Relaxed structures from a DFT study of an As dangling bond (backed by two Ga and one In) near the interface of Al2O3 on In0.5Ga0.5As(110)

They can include metastable forms and reference structures, such as a clean host or a free molecule. Learned potentials proposed many of the starting structures, and made any amorphous part.

A reaction's end (Al60As54ClGa30H4In24O90, net moment 1 μB), relaxed in r2SCAN:
263
Lattice="11.849 0 0 0 12.4576 0 0.4713 -0.3127 30.4117" pbc="T T T"
As 1.668 4.155 0.095
As 1.617 8.262 0.145
As 7.335 8.258 0.144
As 1.651 0.025 0.266
As 7.797 4.136 0.429
Ga 3.091 6.231 0.452
Ga 9.048 1.889 0.637
Ga 8.87 6.448 0.632
Ga 8.915 10.011 0.71
Ga 2.74 10.328 0.743
Ga 2.805 2.14 0.802
As 7.709 12.275 0.781
H 8.523 12.283 2.059
In 0.22 4.158 2.3
In 6.038 8.247 2.427
In 0.264 8.254 2.394
In 0.165 12.392 2.44
In 6.1 4.204 2.478
As 10.432 6.227 2.51
As 10.484 2.061 2.598
As 4.452 2.156 2.6
As 4.417 6.203 2.552
As 4.392 10.299 2.554
As 10.439 10.275 2.607
In 5.834 -0.022 2.668
As 1.679 4.17 4.531
As 7.628 8.296 4.533
As 1.715 -0.008 4.576
As 7.599 0 4.636
Ga 8.997 2.075 4.615
As 7.66 4.162 4.582
Ga 3.107 6.208 4.622
Ga 9.031 6.24 4.575
As 1.729 8.274 4.575
Ga 3.057 10.363 4.634
Ga 8.987 10.369 4.62
Ga 3.045 2.106 4.655
In 0.11 0.024 6.647
In 0.103 4.165 6.627
As 10.365 6.247 6.647
In 0.103 8.325 6.626
In 6.042 8.309 6.628
In 6.035 0.03 6.738
As 4.428 2.101 6.714
As 10.354 2.089 6.69
In 6.046 4.164 6.657
As 4.446 6.233 6.685
As 4.455 10.396 6.661
As 10.356 10.406 6.672
As 1.698 0.04 8.734
As 1.684 4.188 8.734
As 7.634 4.187 8.741
Ga 3.054 6.264 8.724
Ga 8.996 6.265 8.703
As 1.698 8.347 8.707
As 7.636 8.341 8.712
Ga 3.065 10.421 8.699
Ga 8.99 10.426 8.734
As 7.632 0.049 8.807
Ga 3.054 2.122 8.784
Ga 8.998 2.119 8.776
As 10.387 6.277 10.743
As 4.455 10.45 10.727
In 11.95 0.073 10.816
In 6.028 4.196 10.815
In 11.971 4.185 10.848
As 4.428 6.271 10.768
In 6.018 8.351 10.777
In 11.959 8.381 10.796
As 10.345 10.447 10.793
In 6.021 0.086 10.883
As 4.407 2.141 10.877
As 10.341 2.139 10.872
Ga 3.057 6.306 12.812
Ga 8.994 6.291 12.764
As 1.742 8.415 12.841
Ga 3.115 10.49 12.777
Ga 8.918 10.458 12.812
As 1.718 0.083 12.885
As 1.711 4.222 12.947
As 7.602 4.228 12.91
As 7.597 8.346 12.866
As 7.584 0.089 12.987
Ga 8.956 2.139 12.954
Ga 3.104 2.151 13.008
In 11.837 0.066 14.849
As 10.452 6.377 14.764
As 10.27 10.445 14.834
As 4.524 10.61 14.774
As 4.34 6.322 14.893
In 5.886 8.425 14.88
In 11.993 8.509 14.917
In 5.989 4.289 15.02
As 4.474 2.153 15.147
As 10.351 2.203 15.066
In 11.975 4.221 15.052
In 6.258 0.155 15.293
Ga 8.588 6.458 16.288
Ga 2.654 6.486 16.688
Ga 3.06 10.405 16.699
As 1.603 -0.03 16.909
As 7.86 4.272 16.872
Ga 8.904 10.42 16.883
Ga 2.826 2.067 17.039
As 7.4 8.403 17.039
As 1.453 8.547 17.128
As 1.528 4.31 17.278
As 7.806 0.103 17.481
Ga 9.828 1.613 17.483
H 4.078 10.548 17.899
H 9.585 4.996 18.296
O 3.633 6.537 18.327
O 10.289 9.975 18.25
O 11.029 2.786 18.528
O 3.389 1.42 18.904
O 10.537 0.462 19.014
O 10.098 5.35 19.061
O 5.077 3.953 19.186
Al 11.617 4.378 19.237
Al 10.973 11.281 19.214
Al 2.123 0.088 19.291
Al 3.884 5.179 19.419
Al 3.838 7.747 19.591
Al 7.019 8.358 19.599
O 5.132 8.934 19.568
O 8.752 7.527 19.673
Al 9.73 9.003 19.655
O 8.056 9.762 19.714
O 0.79 11.108 19.692
Cl 8.409 2.928 19.89
Al 11.236 1.778 20.05
Al 4.041 2.598 20.06
O 6.256 11.444 20.078
O 2.807 4.007 20.243
O 3.193 11.184 20.234
O 1.129 1.243 20.34
Al 8.921 5.952 20.315
O 2.271 8.287 20.335
Al 6.389 3.836 20.43
O 0.768 5.627 20.404
Al 4.841 10.505 20.367
O 7.242 5.453 20.522
Al 1.865 10.032 20.518
O 5.766 2.154 20.598
O 4.478 6.425 20.564
O 11.253 8.442 20.637
O 10.073 10.681 20.745
Al 6.26 0.539 20.821
Al 8.077 11.078 20.808
O 11.215 3.534 20.864
Al 0.785 7.321 20.909
O 7.974 0.357 21.227
O 6.71 7.88 21.373
Al 1.69 4.495 21.541
Al 5.928 6.232 21.591
O 10.641 1.115 21.7
O 3.503 2.039 21.727
Al 1.843 1.66 21.883
O 5.508 4.405 21.946
O 9.822 5.845 21.881
Al 11.152 9.868 21.967
O 5.155 0.238 22.108
O 1.166 9.871 22.139
O 4.962 10.051 22.133
Al 8.963 1.378 22.212
Al 10.26 4.109 22.276
O 7.767 10.355 22.427
O 1.204 3.1 22.629
Al 6.456 9.143 22.568
O 2.65 5.351 22.74
O 0.57 6.988 22.708
O 8.811 3.087 22.754
O 1.372 0.388 23.037
Al 4.814 1.861 22.986
Al 10.634 7.057 23.028
Al 11.405 0.346 23.107
O 5.202 6.525 23.173
O 10.411 8.785 23.171
O 11.005 11.148 23.296
Al 4.74 11.466 23.293
Al 4.378 4.928 23.354
O 8.957 0.376 23.719
Al 1.948 9.571 23.713
O 11.179 4.341 23.751
O 2.885 8.093 23.835
O 6.456 1.869 23.871
Al 1.98 6.523 23.929
Al 7.967 11.315 23.95
O 4.272 3.314 24.059
O 4.091 0.644 24.22
Al 7.576 3.23 24.154
O 6.136 8.646 24.205
O 3.196 10.788 24.16
O 6.263 11.593 24.207
O 11.169 1.503 24.41
Al 0.487 2.916 24.359
Al 4.528 7.566 24.417
Al 2.338 0.479 24.54
O 10.125 6.639 24.65
Al 10.703 9.948 24.601
O 6.849 4.659 24.708
O 3.622 5.946 24.936
O 0.681 9.589 24.911
O 2.063 2.142 25.039
O 8.855 10.189 24.964
Al 9.485 1.226 25.25
Al 5.997 0.589 25.272
Al 11.244 5.263 25.3
O 8.79 2.86 25.409
O 0.915 6.325 25.404
Al 3.706 2.704 25.602
O 12.092 3.768 25.912
Al 6.547 8.436 25.922
O 7.717 0.398 25.968
Al 3.316 10.933 26
O 7.517 6.936 26.093
O 4.812 8.11 26.147
O 2.03 12.146 26.075
Al 9.267 6.959 26.179
Al 6.83 5.245 26.331
O 4.925 11.377 26.321
O 5.057 1.747 26.362
O 10.768 10.256 26.373
Al 3.786 5.538 26.671
O 3.006 3.914 26.766
O 10.19 5.575 26.787
O 2.509 9.62 26.847
Al 0.647 9.883 26.773
Al 8.977 10.035 26.791
O 10.068 1.347 26.91
O 7.132 9.747 26.944
Al 8.97 2.99 27.198
O 5.369 5.389 27.154
Al 1.183 6.758 27.151
Al 1.339 3.601 27.304
O 9.445 8.307 27.295
O 7.722 4.254 27.524
O 2.896 6.888 27.456
Al 3.734 8.489 27.546
O 12.138 8.21 27.585
Al 7.921 0.279 27.734
Al 5.754 10.663 27.709
Al 1.757 0.24 27.862
O 0.946 1.902 27.852
O 0.738 5.219 27.968
O 0.489 11.38 27.983
O 9.071 11.4 27.986
Al 4.977 1.145 28.097
O 3.407 0.489 28.221
O 6.285 -0.192 28.311
Al 11.086 1.789 28.256
O 8.012 1.928 28.3
O 10.398 3.438 28.351
Al 10.856 5.142 28.373
O 4.726 9.521 28.512
Al 10.661 8.196 28.626
Al 10.715 11.422 28.793
Al 6.923 3.266 28.879
O 5.406 2.499 29.077
O 10.502 6.55 29.362
O 10.691 0.646 29.519
O 10.576 9.754 29.498
H 4.65 5.935 29.736

A reaction's end (Al60As54ClGa30H4In24O90, net moment 1 μB), relaxed in r2SCAN:
263
Lattice="11.849 0 0 0 12.4576 0 0.4713 -0.3127 30.4117" pbc="T T T"
As 1.662 4.113 0.124
As 1.645 8.206 0.156
As 7.357 8.24 0.17
As 1.65 12.418 0.289
As 7.812 4.114 0.425
Ga 3.11 6.165 0.466
Ga 9.072 1.874 0.636
Ga 8.893 6.426 0.634
Ga 8.937 10.004 0.715
Ga 2.79 2.086 0.816
Ga 2.751 10.276 0.771
As 7.734 12.254 0.798
H 8.545 12.267 2.078
In 0.244 4.104 2.331
In 0.291 8.192 2.402
In 6.134 4.141 2.494
As 10.452 6.173 2.526
In 6.07 8.188 2.455
In 0.191 12.333 2.469
As 10.505 2.005 2.614
As 4.474 2.095 2.6
As 4.452 6.139 2.566
As 4.421 10.235 2.575
As 10.466 10.217 2.619
In 5.856 12.376 2.683
Ga 9.032 1.992 4.635
As 1.717 4.092 4.555
As 7.694 4.08 4.61
Ga 3.148 6.127 4.638
Ga 9.066 6.16 4.604
As 1.765 8.191 4.587
As 7.663 8.214 4.563
Ga 9.024 10.287 4.633
As 1.755 12.374 4.6
Ga 3.088 2.03 4.665
Ga 3.092 10.281 4.655
As 7.633 12.375 4.65
In 0.145 4.066 6.646
In 0.146 8.217 6.639
In 6.072 -0.07 6.748
As 4.474 2.006 6.73
As 10.398 1.988 6.716
In 6.099 4.067 6.7
As 4.49 6.131 6.71
As 10.403 6.142 6.691
In 6.088 8.206 6.66
As 4.496 10.292 6.686
As 10.404 10.304 6.684
In 0.156 12.382 6.668
Ga 3.107 6.139 8.75
As 1.743 8.221 8.724
As 7.696 8.214 8.74
Ga 3.112 10.294 8.724
Ga 9.044 10.303 8.744
As 1.753 -0.079 8.753
As 7.689 -0.074 8.808
Ga 3.105 2.009 8.797
Ga 9.055 1.995 8.808
As 1.729 4.07 8.752
As 7.689 4.063 8.797
Ga 9.054 6.141 8.771
As 4.532 10.287 10.74
In 12.011 -0.075 10.832
As 4.496 6.123 10.796
In 6.094 8.193 10.807
In 11.998 8.23 10.803
As 10.395 10.309 10.807
In 6.071 -0.057 10.866
As 4.474 2.005 10.885
As 10.401 1.998 10.917
In 6.107 4.057 10.891
In 12.015 4.061 10.859
As 10.415 6.139 10.854
Ga 3.139 6.153 12.84
As 1.795 8.234 12.834
Ga 3.212 10.277 12.791
Ga 8.958 10.309 12.815
As 1.839 -0.125 12.857
As 1.79 4.066 12.925
Ga 9.053 6.154 12.929
As 7.654 8.199 12.911
As 7.637 -0.046 12.974
Ga 3.151 1.993 12.991
Ga 9.014 2.005 13.003
As 7.655 4.096 13.038
As 10.324 10.233 14.813
As 4.579 10.329 14.832
In 11.987 12.23 14.814
In 12.034 8.277 14.893
As 10.594 1.932 14.987
In 12.079 4.093 15.02
As 4.375 6.21 14.959
As 10.47 6.159 14.968
In 6.076 8.196 15.014
In 5.964 4.148 15.126
In 6.141 -0.029 15.161
As 4.465 2.027 15.15
As 8.143 3.877 16.604
Ga 2.643 6.463 16.708
Ga 3.061 10.312 16.73
As 1.667 -0.081 16.906
Ga 8.979 10.092 16.873
Ga 2.832 2.056 17.044
As 8.023 -0.087 17.067
Ga 9.133 6.078 17.067
As 1.406 8.507 17.124
As 7.584 8.032 17.174
As 1.532 4.275 17.271
Ga 10.007 1.662 17.399
H 4.069 10.451 17.936
O 10.309 9.978 18.292
O 3.556 6.612 18.361
O 10.873 2.922 18.588
Cl 7.672 3.036 18.71
O 10.049 5.636 18.771
O 10.606 0.55 18.94
O 3.391 1.466 18.89
Al 11.482 4.605 19.11
O 4.859 4.064 19.154
Al 10.97 11.343 19.2
Al 2.133 0.135 19.289
Al 3.668 5.275 19.508
Al 3.825 7.85 19.589
O 5.158 9.003 19.552
Al 7.046 8.371 19.667
Al 9.71 9.051 19.722
O 8.029 9.836 19.717
O 0.784 11.193 19.698
O 8.745 7.587 19.856
Al 11.301 1.896 20.021
Al 3.959 2.692 20.049
O 6.257 11.61 19.977
O 0.752 5.839 20.246
O 3.205 11.285 20.212
O 1.151 1.306 20.323
O 2.642 4.025 20.268
Al 6.222 4.014 20.313
Al 8.946 5.888 20.263
O 2.268 8.426 20.323
Al 4.869 10.607 20.292
O 7.143 5.546 20.448
Al 1.873 10.145 20.544
O 5.784 2.296 20.56
H 9.188 4.228 20.631
O 4.37 6.523 20.602
O 11.262 8.619 20.644
O 10.039 10.826 20.738
Al 6.266 0.678 20.787
O 11.487 3.746 20.825
Al 8.079 11.187 20.78
Al 0.764 7.46 20.878
O 8.019 0.528 21.077
O 6.64 7.949 21.415
Al 1.375 4.513 21.453
Al 5.858 6.307 21.593
O 10.646 1.259 21.657
O 3.522 2.077 21.702
Al 1.864 1.724 21.875
O 5.362 4.488 21.866
O 9.829 6.073 21.882
Al 11.14 9.998 21.961
O 5.227 0.347 22.106
Al 10.111 4.275 22.081
O 1.153 10.006 22.147
O 4.951 10.179 22.066
Al 8.968 1.417 22.224
O 7.711 10.491 22.401
Al 6.41 9.249 22.558
O 1.174 3.092 22.661
O 8.719 3.107 22.668
O 2.456 5.375 22.664
O 0.524 7.131 22.672
O 1.384 0.435 23.009
Al 4.809 1.95 22.986
Al 10.592 7.209 23.007
Al 11.433 0.443 23.054
Al 4.187 4.986 23.244
O 5.12 6.541 23.178
O 10.377 8.931 23.161
O 10.98 11.272 23.286
Al 4.709 11.562 23.252
O 11.059 4.39 23.635
O 8.891 0.427 23.695
Al 1.918 9.644 23.705
O 2.826 8.153 23.793
O 6.412 1.942 23.911
Al 1.886 6.587 23.868
O 4.224 3.398 24.031
Al 7.903 11.387 23.967
Al 7.575 3.278 24.118
O 3.198 10.828 24.14
O 4.044 0.712 24.171
O 6.065 8.714 24.177
O 6.199 11.643 24.219
Al 0.392 2.987 24.291
O 11.126 1.54 24.381
Al 4.451 7.608 24.388
Al 2.303 0.57 24.535
O 10.078 6.758 24.623
Al 10.67 10.058 24.592
O 6.945 4.746 24.659
O 3.485 6.001 24.874
O 0.647 9.69 24.9
O 8.819 10.269 24.958
O 2.007 2.214 25.061
Al 9.461 1.254 25.229
Al 11.141 5.324 25.196
Al 5.949 0.649 25.275
O 0.824 6.38 25.35
O 8.775 2.885 25.38
Al 3.662 2.786 25.58
O 11.992 3.836 25.828
Al 6.481 8.489 25.893
O 7.674 0.425 25.954
Al 3.284 10.976 25.965
O 2.013 -0.254 26.05
O 7.464 7.007 26.083
Al 9.214 7.028 26.149
O 4.747 8.148 26.115
Al 6.806 5.296 26.28
O 4.871 11.454 26.337
O 4.986 1.798 26.352
O 10.726 10.313 26.376
Al 3.715 5.6 26.6
O 2.945 3.981 26.734
O 10.12 5.62 26.73
O 2.468 9.676 26.828
Al 0.61 9.932 26.761
Al 8.929 10.08 26.782
O 10.031 1.354 26.891
O 7.078 9.798 26.918
O 5.308 5.423 27.032
Al 1.119 6.787 27.092
Al 8.92 3.034 27.162
Al 1.265 3.638 27.183
O 9.399 8.358 27.288
O 2.832 6.934 27.416
O 7.664 4.291 27.503
Al 3.678 8.53 27.52
O 12.102 8.25 27.562
Al 7.878 0.314 27.721
Al 5.707 10.71 27.703
Al 1.717 0.308 27.805
O 0.891 1.961 27.804
O 0.69 5.237 27.911
O 0.46 11.444 27.964
O 9.023 11.434 27.994
Al 4.922 1.196 28.09
Al 11.038 1.83 28.229
O 6.24 -0.145 28.309
O 3.341 0.573 28.255
O 7.982 1.964 28.274
O 10.347 3.478 28.302
Al 10.807 5.18 28.304
O 4.687 9.547 28.489
Al 10.626 8.228 28.604
Al 10.683 11.457 28.771
Al 6.901 3.296 28.868
O 5.382 2.542 29.068
O 10.479 6.571 29.327
O 10.668 0.688 29.505
O 10.563 9.785 29.483
H 4.67 5.862 29.748

A reaction's end (Al60As54ClGa30H4In24O90, net moment 1 μB), relaxed in r2SCAN:
263
Lattice="11.849 0 0 0 12.4576 0 0.4713 -0.3127 30.4117" pbc="T T T"
As 1.65 4.076 0.133
As 1.638 8.178 0.168
As 7.377 8.247 0.154
As 1.619 12.365 0.311
As 7.841 4.139 0.43
Ga 3.097 6.131 0.47
Ga 9.098 1.899 0.626
Ga 8.918 6.45 0.65
Ga 8.942 10.034 0.703
Ga 2.742 2.027 0.832
Ga 2.752 10.242 0.788
As 7.745 12.275 0.787
H 8.54 12.292 2.076
In 0.224 4.074 2.34
In 0.281 8.171 2.413
In 6.067 8.154 2.435
In 6.12 4.104 2.47
As 10.448 6.152 2.549
In 0.166 12.295 2.492
As 10.491 1.976 2.631
As 4.454 2.056 2.587
As 4.442 6.105 2.561
As 4.413 10.195 2.594
As 10.442 10.184 2.631
In 5.845 12.34 2.665
Ga 8.999 1.935 4.64
As 1.695 4.039 4.558
As 7.66 4.02 4.6
Ga 3.128 6.073 4.635
Ga 9.032 6.103 4.611
As 1.747 8.14 4.595
As 7.627 8.154 4.566
Ga 8.986 10.226 4.636
As 1.732 12.317 4.614
As 7.599 12.316 4.647
Ga 3.065 1.974 4.659
Ga 3.074 10.228 4.677
In 0.103 3.989 6.641
In 0.106 8.14 6.633
As 4.433 1.926 6.728
As 10.358 1.907 6.719
In 6.06 3.987 6.688
As 4.451 6.051 6.712
As 10.36 6.066 6.698
In 6.046 8.129 6.665
As 4.455 10.214 6.723
As 10.36 10.222 6.685
In 0.114 12.298 6.673
In 6.033 12.307 6.744
Ga 3.049 6.037 8.745
As 1.69 8.12 8.724
Ga 8.998 10.201 8.746
Ga 3.04 1.906 8.782
Ga 9.007 1.89 8.809
As 1.667 3.969 8.756
As 7.643 3.958 8.786
Ga 8.999 6.043 8.774
As 7.639 8.119 8.753
Ga 3.058 10.195 8.765
As 1.693 12.274 8.766
As 7.639 12.279 8.809
As 4.444 6.001 10.78
In 6.02 8.085 10.817
In 11.943 8.099 10.802
As 4.446 10.172 10.812
As 10.338 10.182 10.813
As 4.4 1.873 10.858
As 10.336 1.864 10.923
In 6.026 3.92 10.851
In 11.945 3.938 10.865
As 10.342 6.015 10.863
In 6.006 12.274 10.859
In 11.956 12.255 10.852
Ga 3.119 5.987 12.842
As 1.755 8.062 12.828
Ga 8.876 10.182 12.807
As 1.727 3.933 12.928
Ga 8.922 5.983 12.905
As 7.576 8.066 12.92
Ga 3.119 10.143 12.886
As 1.747 12.211 12.91
Ga 8.936 1.846 13.003
Ga 3.087 1.858 12.965
As 7.557 3.915 12.986
As 7.525 12.257 12.989
In 11.867 8.031 14.764
As 10.295 10.088 14.762
As 10.312 5.958 14.933
In 11.868 12.15 14.866
As 10.445 1.845 15.026
In 11.99 3.958 15.012
As 4.389 5.99 14.959
As 4.443 10.103 14.995
As 4.399 1.867 15.112
In 6.024 3.911 15.141
In 6.035 8.025 15.052
In 6.026 12.229 15.199
Ga 2.616 6.265 16.662
Ga 2.716 9.875 16.735
Ga 2.678 1.924 16.91
Ga 9.033 9.972 16.857
As 1.617 12.141 16.927
As 7.931 3.718 17.043
As 8.012 12.206 16.972
Ga 9.027 5.902 17.053
As 1.085 8.097 17.06
As 7.582 7.93 17.206
As 1.455 4.154 17.264
Ga 9.708 1.758 17.419
H 3.501 9.447 18.145
O 3.636 6.611 18.247
H 7.148 3.951 18.308
O 10.396 9.976 18.266
O 10.858 2.877 18.513
Cl 5.922 1.426 18.614
O 3.11 1.558 18.794
O 9.947 5.551 18.884
O 10.471 0.544 18.955
Al 11.361 4.508 19.172
Al 10.983 11.377 19.174
Al 2.034 0.145 19.288
Al 3.873 8.045 19.322
O 5.043 4.034 19.354
Al 3.939 5.413 19.491
O 5.268 9.162 19.561
O 8.134 9.942 19.635
Al 7.068 8.547 19.651
Al 9.782 9.137 19.735
O 0.788 11.21 19.744
Al 3.794 2.788 19.835
O 8.78 7.712 19.886
Al 11.17 1.869 20.013
O 2.737 4.259 20.151
O 3.239 11.298 20.161
O 6.386 11.556 20.176
O 1.074 1.363 20.315
Al 8.979 6.078 20.29
O 2.278 8.402 20.257
O 0.644 5.741 20.403
O 4.573 6.764 20.427
Al 4.924 10.696 20.42
Al 1.922 10.135 20.515
O 7.343 5.457 20.603
Al 6.365 0.811 20.681
Al 6.257 4.064 20.67
O 11.298 8.586 20.676
O 10.12 10.8 20.744
O 10.962 3.647 20.783
Al 8.102 11.232 20.792
Al 0.8 7.445 20.87
O 8.125 0.561 21.043
O 6.303 2.491 21.349
O 6.755 8.074 21.427
O 3.582 2.211 21.516
Al 1.659 4.692 21.494
Al 5.885 6.517 21.608
O 10.661 1.224 21.68
Al 1.91 1.818 21.798
O 5.299 4.802 21.91
O 9.845 5.991 21.889
O 5.211 0.401 21.964
Al 11.207 10.013 21.974
O 1.224 10.021 22.137
Al 8.989 1.468 22.222
O 4.967 10.22 22.169
Al 10.236 4.264 22.276
O 7.809 10.535 22.438
O 1.203 3.251 22.503
Al 6.479 9.342 22.613
O 8.816 3.202 22.663
O 2.608 5.547 22.709
O 0.585 7.158 22.694
Al 5.03 2.077 22.795
O 1.449 0.542 22.951
Al 11.493 0.481 23.046
Al 10.646 7.219 23.004
O 5.166 6.782 23.19
O 10.442 8.947 23.187
Al 4.778 11.709 23.228
O 11.065 11.3 23.301
Al 4.309 5.172 23.363
O 8.969 0.499 23.714
O 11.211 4.461 23.715
Al 1.971 9.767 23.716
Al 1.961 6.721 23.916
O 2.885 8.288 23.883
O 6.522 2.012 23.961
O 4.347 3.498 23.952
Al 7.978 11.459 23.986
O 4.152 0.857 24.085
Al 7.655 3.353 24.133
O 3.194 11.022 24.138
O 6.271 11.766 24.187
Al 0.524 3.048 24.29
O 6.167 8.845 24.25
O 11.223 1.624 24.354
Al 2.427 0.599 24.457
Al 4.527 7.781 24.451
O 6.99 4.823 24.646
O 10.156 6.765 24.629
Al 10.727 10.104 24.609
O 2.107 2.284 24.918
O 3.605 6.107 24.916
O 0.71 9.767 24.918
O 8.882 10.334 24.988
Al 6.055 0.768 25.245
Al 9.563 1.339 25.224
Al 11.274 5.389 25.267
O 8.88 2.977 25.372
O 0.927 6.467 25.398
Al 3.76 2.828 25.47
O 12.132 3.887 25.854
Al 6.583 8.563 25.948
O 2.116 -0.113 26.048
O 7.758 0.498 25.961
Al 3.34 11.072 25.985
O 7.559 7.067 26.091
Al 9.309 7.078 26.166
O 4.845 8.242 26.176
O 5.028 1.837 26.331
Al 6.891 5.364 26.283
O 4.945 11.462 26.332
O 10.791 10.356 26.395
Al 3.813 5.652 26.636
O 3.049 4.019 26.682
O 10.243 5.695 26.769
O 2.536 9.756 26.838
Al 0.673 9.991 26.776
Al 9.005 10.143 26.813
O 10.14 1.452 26.88
O 7.163 9.862 26.987
O 5.409 5.494 27.064
Al 1.219 6.862 27.148
Al 9.025 3.095 27.165
Al 1.387 3.704 27.224
O 9.48 8.409 27.306
O 2.934 7.003 27.446
O 7.766 4.356 27.485
O 12.182 8.318 27.591
Al 3.752 8.618 27.555
Al 7.936 0.376 27.724
Al 5.764 10.775 27.731
Al 1.801 0.377 27.8
O 0.987 2.023 27.809
O 0.798 5.301 27.945
O 0.53 11.519 27.949
O 9.103 11.516 28
Al 4.977 1.265 28.078
Al 11.132 1.899 28.242
O 6.298 -0.072 28.307
O 3.416 0.601 28.309
O 8.07 2.028 28.264
O 10.439 3.544 28.325
Al 10.912 5.24 28.349
O 4.741 9.629 28.547
Al 10.701 8.283 28.63
Al 6.979 3.361 28.841
Al 10.759 11.522 28.783
O 5.452 2.629 29.014
O 10.557 6.629 29.361
O 10.735 0.753 29.509
O 10.616 9.848 29.493
H 4.641 5.827 29.738
